- ordered Ge0.8Si0.2 (space group Cm, #8), v_Ge^0 (site 5 of 8), 50-atom simulation cell, Ge-rich chemical potentials: DFT-LDA (remark: doubtful: it includes the strain energy of another functional's geometry) formation energy 2.9 eV
- ordered Sn0.1875Ge0.4375Si0.375 (space group Cm, #8), Si_Ge^0 (site 1 of 7), 48-atom supercell, referenced to the pure elements: DFT (PBEsol) formation energy 0.1 eV
- TiRh4Al3 intermetallic (space group P4/mmm, #123), v_Al^0 (site 3 of 3), 32-atom supercell, referenced to the pure elements: DFT (r2SCAN) formation energy 2.0 eV
- cesium magnesium silver sulfide (CsMgAgS2) (space group Cmme, #67), S_Ag^0, 30-atom supercell, referenced to the pure elements: MACE-MPA-0 (machine-learned potential) formation energy 0.4 eV
- Mn2FePd3Ni6 intermetallic (space group Amm2, #38), v_Ni^0 (next to 2 Fe, 2 Mn, 4 Ni and 4 Pd), 24-atom supercell, referenced to the pure elements: DFT (r2SCAN) formation energy 1.7 eV
- TaPt3S4Se4 (space group P3m1, #156), v_Se^0 (site 4 of 4), 36-atom supercell, referenced to the pure elements: TM (remark: doubtful: it includes the strain energy of another functional's geometry) formation energy 1.9 eV
- ordered Ba0.5Sr0.5Mg2 (space group F-43m, #216), H_i^0, 24-atom supercell, referenced to the pure elements: MACE-MPA-0 (machine-learned potential) formation energy -0.5 eV
- ordered AlP0.5As0.5 (space group R-3m, #166), v_As^0, 32-atom supercell, referenced to the pure elements: DFT-LDA formation energy 1.1 eV
- NbWMo2 (space group P4/mmm), neutral W vacancy, 32-atom cell, from the pure elements: r²SCAN+SOC (remark: doubtful: it includes the strain energy of another functional's geometry) formation energy 4.6 eV
- Na2ZrF6 (space group P-31m), neutral Zr-on-Na antisite, 27-atom cell, from the pure elements: DFT (PBEsol) formation energy 4.8 eV
- Y2CoNiB2N2 (space group P-4m2, #115), v_Ni^0, 32-atom supercell, referenced to the pure elements: DFT (r2SCAN) formation energy 2.8 eV
- cadmium tin sulfide (CdSnS2) (space group P4/mmm, #123), Cd_i^0, 32-atom supercell, referenced to the pure elements: r²SCAN+rVV10 formation energy 2.2 eV
- MoSeTe (space group P63mc), neutral Se vacancy, 24-atom cell, from the pure elements: DFT-LDA (remark: doubtful: it includes the strain energy of another functional's geometry) formation energy 3.5 eV
- ordered In0.25Ga0.75As0.125Sb0.875 (space group Cm, #8), v_Sb^0 (site 1 of 7), 48-atom supercell, referenced to the pure elements: DFT (r2SCAN) (remark: doubtful) formation energy 3.3 eV
- Ti5Ge3 (space group Fmmm), neutral Ge vacancy (9-fold site), 32-atom cell, Ti-rich: r²SCAN+D3(BJ)-ATM formation energy 1.3 eV
- ErIr2Si2 (space group I4/mmm), neutral Er vacancy, 25-atom cell, from the pure elements: PET-OMat-S (machine-learned potential) formation energy 3.9 eV